Calculated properties

We ran r²SCAN on Co5Ge (R32, no. 155) and found that its V/N is 11.1 A^3/atom.